Simulation summary

- polar orthorhombic (Pca21) ZrO2 with Ga on 6.25% of the cation sites and compensating vacancies on 1.56% of the O sites, clamped to the polar phase's (001) plane at -1% biaxial strain, in its own lowest orientation, one quasi-random Zr30Ga2O63 cell: r2SCAN+rVV10 effective coordination number (ECN) of Ga 5.1, d_mean(Ga), bond length 1.963 angstrom, effective coordination number (ECN) of Zr 6.6, d_mean(Zr), bond length 2.133 angstrom, effective coordination number (ECN) of O 3.3, d_mean(O), bond length 2.122 angstrom
- antipolar orthorhombic (Pbca) HfO2 with Ga on 9.38% of the cation sites and P on 9.38% of the cation sites, stress-free, one quasi-random Hf26Ga3P3O64 cell: r2SCAN+rVV10 effective coordination number (ECN) of Ga 5.0, d_mean(Ga), bond length 1.971 angstrom, effective coordination number (ECN) of Hf 6.4, d_mean(Hf), bond length 2.118 angstrom, effective coordination number (ECN) of P 3.9, d_mean(P), bond length 1.567 angstrom
- layered hexagonal (held flat) GaN with Li on 4.17% of the cation sites and Ta on 4.17% of the cation sites, stress-free, one quasi-random Ga44Li2Ta2N48 cell: r2SCAN+rVV10 effective coordination number (ECN) of Ga 3.6, d_mean(Ga), bond length 1.941 angstrom, effective coordination number (ECN) of Li 3.6, d_mean(Li), bond length 2.029 angstrom, effective coordination number (ECN) of Ta 4.1, d_mean(Ta), bond length 1.977 angstrom
- halite-type GaN with iron replacing 4.17% of the host cations, 0 GPa, Ga46Fe2N48 quasirandom supercell, single configuration: r2SCAN+rVV10 effective coordination number (ECN) of Ga 6.0, d_mean(Ga), bond length 2.105 angstrom, effective coordination number (ECN) of Fe 6.0, d_mean(Fe), bond length 2.133 angstrom, effective coordination number (ECN) of N 6.0, d_mean(N), bond length 2.106 angstrom